Simulation summary

r2SCAN predicts that SrPdCuGa in R3m, No. 160 has a NN Pd–Ga separation of 2.53 Å, a NN Cu–Ga separation of 2.54 Å and a NN Sr–Cu separation of 3.01 Å.